{"formula": "SrAg2O2", "sg": "I41/amd", "case": "(100) surface", "xc": "r²SCAN", "ionization energy [eV]": 4.19}